Formula	Case	Method	Remark	log10(k_∞/cm³ molecule⁻¹ s⁻¹) at 100 °C	log10(k_∞/cm³ molecule⁻¹ s⁻¹) at 200 °C	log10(k_∞/cm³ molecule⁻¹ s⁻¹) at 300 °C	log10(k_∞/cm³ molecule⁻¹ s⁻¹) at 400 °C
gas-phase reaction Si(CH3)3(N(CH3)2) + Si(OOH)(OSiH3)3 → Si(CH3)3(OOSi(OSiH3)3) + HN(CH3)2	second reactant: a molecular model of a hydroperoxide; surface modeled: silica	transition-state theory with Eckart tunneling on PW6B95-D3(BJ)//ωB97X-D3(BJ)	not checked against measurements; part of the path wasn't followed, so the barrier may be higher; overstated, as the saddle lies below the reactants	-17.8	-17.9	-18.0	-18.0
gas-phase formation of GeCl3NHNH2 and HCl from GeCl4 and N2H4 by protonolysis	-	transition-state theory with Eckart tunneling on r2SCAN-D4//ωB97X-D3(BJ)	the same calculation in ωB97M-V missed its lab check on rates	-19.2	-18.1	-17.4	-16.9
ligand-exchange pathway from SiH2Cl2 + Zn(C2H5)2 to SiHCl2CH2CH3 + ZnH(C2H5) in the gas phase	-	transition-state theory with Eckart tunneling on PBE0-D3(BJ)//ωB97X-D3(BJ)	not checked against measurements	-28.3	-25.6	-23.8	-22.5
gas-phase reaction C6H5NH2 + cyclo[CH2SiH2CH2SiH2] → C6H5NHSiH2CH2SiH2CH3	second reactant: a molecular model of a carbosilane ring of two Si; surface modeled: a low-k organosilicate	transition-state theory with Eckart tunneling on PW6B95-D3(BJ)//ωB97X-D3(BJ)	not checked against measurements	-35.1	-30.9	-28.2	-26.2